Task: estimate the r²SCAN result for Ru on Zr's site in monoclinic ZrO2 (space group P21/c) (charge -2, atom: O with 3 Zr at 2.12 to 2.24 Å and 1 Ru at 2.34 Å, 2.3 Å from the defect).
Answer: ground-state Bader charge of O -1.30 e and Bader charge difference Δq of O (defective minus pristine crystal) 0.06 e

Task: estimate the HISS result for a defect of charge +2 consisting of holes self-trapped as a peroxide in a loosely packed amorphous InGaZnO$_4$ network of density 4.75 g/cm³ (averaged over sites at the valence band maximum, Fermi level at the CBM, relative to the defect-free film) (remark: a learned potential made the glass; not checked against measurements, and a related check on crystals missed).
Answer: defect formation energy, q = +2 4.63 eV

Task: estimate the PBEsol on r²SCAN+rVV10 geometries result for the 8-formula-unit anatase TiO$_2$ cell containing 2 Al_Ti and 1 oxygen vacancy (V_O) (lowest arrangement found, (001) film at +2% biaxial strain, space group P-1, the ideal anatase cell's axes a ≤ b) (remark: not checked against measurements).
Answer: mean Z*$_{aa}$(Al) 3.45 e, mean Born charge of aluminum in the b direction 2.79 e, mean cc component of the Born effective charge tensor of Al 3.66 e, mean Z*$_{aa}$(Ti) 5.15 e, mean Born charge of titanium in the b direction 5.10 e and mean cc component of the Born effective charge tensor of Ti 4.93 e

Task: estimate the LAK on r²SCAN geometries result for the O atom (of those within 4 Å) whose 1s level changes most at an O vacancy holding one H (charge +1) in amorphous In-Ga-Zn oxide (In:Ga:Zn = 1:4:1) (remark: such values missed their lab check; a learned potential made the glass; some sites include a lasting rearrangement of the glass).
Answer: ¹⁷O C_Q magnitude (mean of 6 sites) 4.57 MHz, 6-site minimum of the magnitude of C_Q = eQV_zz/h for O-17 3.54 MHz, largest absolute ¹⁷O NQCC (C_Q) of 6 oxygen sites 5.75 MHz and spread (1 s.d.) in the absolute value of the nuclear quadrupole coupling constant C_Q of ¹⁷O among 6 sites 0.79 MHz

Q: What does optB88-vdW//r²SCAN+rVV10 give for tricarbonyl(trimethylenemethane)ruthenium adsorbed on a full inhibitor layer of acetic acid (bound by AcOH → C2H3O2* + ½ H2; 5.6 per nm²) on bare TiN(100) (1.78 nm² cell) (remark: not checked against measurements)?
A: The molecular ΔE$_{ads}$ (negative for binding) is -0.61 eV.

Task: estimate the r²SCAN+rVV10 result for an adsorbed Cu monomer on a pseudomorphic Ir double layer on Ru(0001) (remark: not checked against measurements; the program warned about an electronic state; the added element's arrangement is assumed).
Answer: adatom migration barrier for hopping in the most favorable direction 0.160 eV

Q: What does r²SCAN+rVV10 give for a coherent, periodic (110) multilayer of perovskite-phase SrTiO$_3$ and SrZrO$_3$ (layer thicknesses of 1 and 1 cation planes, stress-free P21 structure) (remark: not checked against measurements)?
A: The Δr$_{max}$(O) from the ideal site is 0.35 angstrom.

Task: estimate the PBEsol result for Ruddlesden-Popper Ca3Zr2O7 ((001) film at -2% biaxial strain, space group Cmc21, the ideal Ruddlesden-Popper cell's axes a ≤ b, single domain at 0 K and fixed strain) (remark: not checked against measurements).
Answer: out-of-plane ε$_r$ between E = −1 and +1 MV/cm 30.3, P(1 MV/cm) − P(0) along the film normal 2.59 μC/cm² and out-of-plane W$_{st}$ at 1 MV/cm 1.30 J/cm³

Task: estimate the RPBE//r²SCAN+rVV10 result for the etch step (*NH)(*O)2SiF + HF(g) + NH3(g) → (*NH)(*O)SiF2 + *OH + NH3(g) (HF breaking the Si-O back bond, with NH3 as the proton's relay; NH in place of one of the site's O neighbours) on hydroxylated α-cristobalite SiO$_2$(101) (4.9 OH/nm², single silanols) (lateral cell size: 1.63 nm²) (remark: r2SCAN+rVV10 missed its lab check on barriers; a barrierless path may exist; a better way to the gas may need less; a lower adsorbed state, with the proton already passed, may exist; the saddle may be that of another motion).
Answer: overall activation barrier including desorption (largest uphill energy difference from any state to a later one) 1.44 eV

Task: estimate the RPBE//rev-vdW-DF2 result for CCHCHCHCC(ads) → CCHCHCHC(ads) + C(ads) on Rh(111).
Answer: E$_a$ from the adsorbed reactant 0.98 eV

Q: What does rev-vdW-DF2 give for the reaction Al(iPr-amd)Cl2* → Al(iPr-amd)Cl* + Cl* on Al/Ni-terminated NiAl(110) (iPr-amd: N,N'-diisopropylacetamidinate) (remark: this method puts whole depositions too far uphill)?
A: The energy change of the surface reaction, each species adsorbed on its own is -0.03 eV.

Q: What does LC-ωPBE-D3(BJ)/SMD//B3LYP-D4 give for water attack facilitated by H$_2$SO$_4$(aq) on the SiN_x model cluster Si(NH$_2$)$_3$-NH$_2$ with rupture of the Si–N bond (3 additional explicit water molecules, 1 M preassociated etchant, associative pathway) (remark: this method missed its lab check; in ωB97M-V/SMD it lies below a neighboring minimum, so is no barrier from that side)?
A: The Gibbs free energy of the second transition state (H transfer) relative to the separated reactants at 25 °C is -81.0 kJ/mol.

Q: What does r²SCAN+rVV10 give for ZrCl$_4$ adsorbed on fluorinated monoclinic HfO$_2$(001) with 7.6 bridging F per nm² (non-dissociative adsorption, θ = 0.95 nm⁻²) (remark: one of several forms of this termination; the surface is metastable, as it has a lower form)?
A: The adsorbate charge state from Bader charge analysis (net charge, electron gain negative) is 0.04 e and the vacuum-level change caused by the adsorbate is 0.56 eV.

Q: What does r²SCAN give for a free-standing 0.55 nm diameter [001] nanowire of TiSi (space group Pnma) (8 atoms per repeat, as Ti4Si4)?
A: The broken-bond fraction of the ideal bulk-truncated structure (bulk bonds ≤ 3.08 Å) is 41 % and the fraction of atoms with CN < CN_bulk in the ideal bulk-truncated structure is 100 %.

Task: estimate the PBEsol ΔSCF on r²SCAN+rVV10 geometries result for an O atom (bonded to S) of intact adsorbed SOCl2 on (111)-oriented CoSi$_2$ with a bare surface ending in the atomic planes Si, Co, Si (adsorbed at an areal density of 0.91/nm²) (remark: its lab check passed, but had no case like this; at best metastable, as a reacted form is lower).
Answer: binding energy of the O 1s photoemission line (zero at the Fermi level, calibrated using one measured line) 530.77 eV

Task: estimate the ωB97M-V/SMD//B3LYP-D4 result for the aqueous cleavage of the Ge-Si bond of GeH2(SiH3)-SiH3 (a cluster model of SiGe) by HF (3 further explicit waters, etchant at 1 mol/L, direct path with no adduct) (remark: this method missed its lab check; ωB97M-V's barriers for Ge and SiGe are far above those from measured etch rates).
Answer: gas-phase electronic contribution to ΔG‡ at 25 °C 195.5 kJ/mol, implicit solvation contribution to the free energy barrier at 25 °C -52.6 kJ/mol, ΔZPE‡ at 25 °C -10.3 kJ/mol, thermal enthalpy term in the activation free energy at 25 °C 5.6 kJ/mol and −TΔS contribution to ΔG‡ at 25 °C 35.6 kJ/mol

Task: estimate the r²SCAN result for Bi$_2$LaLi (space group P4/nmm, no. 129) (r2SCAN-optimized geometry) (remark: without dispersion, so weakly bound layers or chains may lie too far apart).
Answer: product of bulk resistivity and electron mean free path for current along a, with constant mean free path 19.8 ×10⁻¹⁶ Ω m², ρ₀λ product along c (constant mean free path approximation) 139 ×10⁻¹⁶ Ω m² and ρ×λ figure of merit (constant mean free path, from the isotropic average of the conductivity tensor) 27.7 ×10⁻¹⁶ Ω m²

Task: estimate the optB88-vdW//rev-vdW-DF2 result for a layer of O adatoms on tetragonal MoSi$_2$(110) with Mo/Si termination (periodic surface cell of 1.25 square nanometres) (remark: not checked against measurements; lies above a mixture of thinner and denser layers in rev-vdW-DF2).
Answer: average formation energy per adsorbate with respect to O$_2$ gas, 8.0 adsorbates/nm² -3.30 eV

Q: What does B2GP-PLYP-D3(BJ)//ωB97X-D3(BJ) give for the gas-phase dissociative electron attachment e⁻ + Ge(OEt)3 → Ge(OEt)2⁻ + OEt (remark: not checked against measurements; a structure keeps a stray imaginary mode)?
A: The 0 K thermochemical threshold energy is 1.33 eV.

Task: estimate the PBEsol on rescaled r²SCAN geometries result for the Al-Cl pair (Al on Cu's site and Cl on Cu's site) in Cu (space group Fm-3m) (108-site supercell, 3.77 Å apart, on lattice sites 3.57 Å apart, sharing 4 host neighbours) (remark: the same calculation in r2SCAN missed its lab check on indium's pairs in Cu and Ag).
Answer: binding energy of the complex (positive if association is favoured) -0.003 eV

Q: What does B2GP-PLYP-D3(BJ)//ωB97X-D3(BJ) give for gaseous Co(MeCp) (name: (methylcyclopentadienyl)cobalt)?
A: The vertical IP is 6.88 eV.

Task: estimate the B2GP-PLYP-D3(BJ)//ωB97X-D3(BJ) result for the gas-phase dissociative electron attachment e⁻ + Ru(CO)2(PMe3) → Ru(CO)2⁻ + PMe3 (remark: not checked against measurements).
Answer: 0 K thermochemical threshold energy 0.78 eV

Task: estimate the PBEsol (partly with r²SCAN force constants) + T-matrix and Boltzmann transport result for Ce$_\text{Mg}$ in magnesia (MgO) (net charge +2 per defect, number density 1 x 10^20/cm^3, scattering by free charge carriers excluded) (remark: the same calculation in r2SCAN missed its lab check on dopants that give free carriers; the defect's scattering is probably a little low).
Answer: 200 K lattice thermal conductivity 47.0 W m-1 K-1, 400 K lattice thermal conductivity 27.4 W m-1 K-1 and 600 K lattice thermal conductivity 18.9 W m-1 K-1

Task: estimate the r²SCAN result for interstitial hydrogen in amorphous indium gallium zinc oxide (In:Ga:Zn = 1:2:1) (Ga–H configuration (1.53 Å), 2.60 Å between H and the closest O, charge state q = -1) (remark: a learned potential made the glass; this method's wavenumbers just missed their lab check).
Answer: top harmonic frequency among the H vibrations 2055 cm-1 and Bader charge of H -0.34 e

Task: estimate the PBEsol result for P$_\text{i}$ migration in beta-silicon nitride (path: the lowest for long-range travel along one line, charge -1) (remark: not checked against measurements).
Answer: lowest eigenvalue of the saddle-point elastic dipole tensor relative to the orientation-averaged ground state (positive for lattice expansion) -12.3 eV, intermediate principal component of the activation elastic dipole, saddle point minus orientation-averaged ground state (positive if it expands the crystal) 0.6 eV and max. principal value of the migration dipole tensor, transition state minus orientational average of the ground state (> 0 for expansion) 3.7 eV

Q: What does r²SCAN on HSE06 geometries give for Si$_\text{i}$ in silicon (Si) (charge +1, spin 1/2, about C3v symmetry, nucleus: Si with 4 Si at 2.35 to 2.36 Å, 5.68 Å from the atom with the most spin, mean of 3 alike) (remark: this charge is never the stable one; the isotropic part lacks core polarization)?
A: The isotropic hyperfine interaction with the ²⁹Si nucleus is -19.8 MHz and the axial spin-dipolar term b of the ²⁹Si A-tensor (A∥ = a$_{iso}$ + 2b) is -0.18 MHz.

Q: What does r²SCAN give for an O atom (bonded to 2 In, 1 Ga and 1 Zn at 1.87 to 2.27 Å) in amorphous mixed oxide of indium, gallium and zinc in the atomic proportions 1:3:6 (no defects, quench #1) (remark: such values missed their lab check; a learned potential made the glass)?
A: The ¹⁷O quadrupolar coupling constant C_Q is 5.38 MHz and the η$_Q$ is 0.18.

Q: What does a collision-limit estimate on r²SCAN-D4//PBE0-D3(BJ) give for the gas-phase reaction HfCp(NH2)3 → HfCp(NH2)2 + NH2 (remark: not checked against measurements)?
A: The log10 of the upper limit to the high-pressure-limit rate constant (s⁻¹) at 200 °C is -25.9, the log10 of the upper limit to the high-pressure-limit rate constant (s⁻¹) at 300 °C is -18.2 and the log10 of the upper limit to the high-pressure-limit rate constant (s⁻¹) at 400 °C is -12.8.

Task: estimate the transition-state theory on RPBE//r²SCAN+rVV10 result for the etch step (*NH)2(*O)SiF + HF(g) + NH3(g) → (*NH)(*O)SiF2 + *NH2 + NH3(g) (HF breaking the Si-N back bond, with NH3 as the proton's relay) on amorphous Si2N2O with 1.7 NH2, 3.4 OH and 3.4 NH per nm² (at the Si that starts bonded to F at 1.59, O at 1.64, N at 1.69 and N at 1.71 Å, whose 1.71 Å bond breaks, 1.18 nm² cell) (remark: r2SCAN+rVV10 missed its lab check on barriers; its edge-sharing tetrahedra may be unusually reactive; one patch of a glass that a learned potential made; one site of one small amorphous model; the surface is metastable, as it has a lower form).
Answer: log10 of the rate constant in s⁻¹ for reaction from the adsorbed state at 25 °C 0.3, log10 of the rate constant in s⁻¹ for reaction from the adsorbed state at 250 °C 5.0 and log10 of the rate constant in s⁻¹ for reaction from the adsorbed state at 600 °C 7.5

Task: estimate the HSE06 on r²SCAN geometries result for a Zn atom (bonded to 4 O; 2.69 Å from the defect) at interstitial H (charge +1; as a hydroxyl; nearest metals Zn at 2.4 Å, Zn at 2.4 Å, Zn at 2.5 Å, Zn at 2.7 Å and Zn at 2.8 Å) in amorphous mixed oxide of indium, gallium and zinc in the atomic proportions 1:1:4 (remark: such values missed their lab check; a learned potential made the glass).
Answer: ⁶⁷Zn quadrupole coupling constant (C_Q) 15.3 MHz

Q: What does ωB97M-V/SMD//B3LYP-D4 give for the aqueous oxidation of the Ge-Ge bond of GeH(GeH3)(SiH3)-GeH3 (a cluster model of SiGe) by peracetic acid (3 further explicit waters, etchant at 1 mol/L, one-step oxidation) (remark: this method missed its lab check; B3LYP-D4 and ωB97M-V disagree, so the saddle may be misplaced; probably too high, as this functional overestimates saddles with a long O-O bond; ωB97M-V's barriers for Ge and SiGe are far above those from measured etch rates)?
A: The ΔG‡(25 °C, largest rise from reactants or any earlier minimum) is 154.0 kJ/mol, the base-10 logarithm of the per-bond Eyring rate in s⁻¹ at 25 °C and an etchant concentration of 1 mol L⁻¹ is -14.2 and the log10 of the dilute-limit bimolecular TST rate constant per bond in M⁻¹ s⁻¹ at 25 °C is -14.2.

Task: estimate the PBEsol on HSE06 geometries result for Cl$_\text{N}$ in aluminum nitride (AlN) (charge +1, spin 1/2, about Cs symmetry, nucleus: Al with 4 N at 1.85 to 1.92 Å, 4.84 Å from the atom with the most spin) (remark: the isotropic part lacks core polarization).
Answer: ²⁷Al isotropic hyperfine coupling constant 29.8 MHz and ²⁷Al anisotropic hyperfine constant b (A∥ = a + 2b) 1.00 MHz